Computed values

RPBE//rev-vdW-DF2 predicts that NH3 adsorbed on Si-terminated IrSi(011) (axes b < a < c) (remark: the same calculation in rev-vdW-DF2 missed its lab check) has an adsorption energy E_ads (negative = bound) of -0.83 eV.

rev-vdW-DF2 predicts that iPrOH adsorbed on bare Ir(111) (not dissociated, surface concentration 0.98E14 cm-2) (remark: the same calculation in r2SCAN+rVV10 missed its lab check) has an adsorption energy (negative if bound) of -0.83 eV.

rev-vdW-DF2//r²SCAN+rVV10 predicts that NF3 on an unsupported h-BN monolayer (not dissociated, surface concentration 0.74E14 cm-2) (remark: not checked against measurements) has an adsorption energy (negative if bound) of -0.15 eV.

RPBE//rev-vdW-DF2 predicts that C2H4* on Si-terminated TiSi(210) (cell axes b < c < a) (remark: the same calculation in rev-vdW-DF2 missed its lab check) has an adsorption energy E_ads (negative = bound) of 0.00 eV and a formation energy relative to CH4(g) and H2(g) of 2.42 eV.

RPA+rSE@PBEsol//r²SCAN+rVV10 gives AlMe3 adsorbed on Si(100)-(2×1), with one F on each dimer atom (coverage 0.85 per nm², intact) (remark: not checked against measurements; counts from the monomer, though the vapour can be largely dimers; at best metastable, as a reacted form is lower in r2SCAN+rVV10) an adsorption energy (negative if bound) of -0.64 eV.

RPBE-D3//r²SCAN+rVV10 predicts that atomic F adsorbed on a free monolayer of WSe2 (coverage 0.66 per nm²) (remark: not checked against measurements) has an adsorption energy (negative if bound) of -1.63 eV and a binding energy relative to ½ F2 (negative = more stable than ½ F2) of -0.65 eV.

r²SCAN+rVV10//rev-vdW-DF2 gives MoOCl2 adsorbed on Mo(110) (remark: the same calculation in rev-vdW-DF2 missed its lab check; some starts fell apart, so it may be short-lived) an adsorption energy E_ads (negative = bound) of -5.24 eV and a reaction energy to form it from solid molybdenum and gaseous HCl, H2O and H2 of -4.28 eV.

ωB97M-V//r²SCAN+rVV10 gives Zr(NEtMe)4 adsorbed on α-cristobalite SiO2(101) with 2.4 OSiMe3 and 2.4 OH per nm² (not dissociated, surface concentration 0.61E14 cm-2) (remark: not checked against measurements; one of several forms of this termination) an adsorption energy (negative if bound) of -1.07 eV.